formula & space group & theory & result \\
\hline
Ba$_2$CuGaS$_4$ & P2$_1$/m & r²SCAN & single-crystal elastic constant C46 -1.5 GPa \\
Ca$_{13}$Al$_{14}$ & C2/m & r²SCAN & single-crystal elastic constant C46 3.8 GPa \\
ordered Ga$_{1.5}$Al$_{0.5}$O$_3$ & P$\bar{1}$ & r²SCAN & single-crystal elastic constant C44 84.3 GPa; single-crystal elastic constant C55 62.4 GPa; single-crystal elastic constant C66 108 GPa; single-crystal elastic constant C14 -15.0 GPa; single-crystal elastic constant C15 0.1 GPa; single-crystal elastic constant C16 0.1 GPa \\
InSbSe$_3$ & Pnma & r2SCAN+rVV10 & single-crystal elastic constant C44 15.9 GPa; single-crystal elastic constant C55 9.6 GPa; single-crystal elastic constant C66 25.5 GPa \\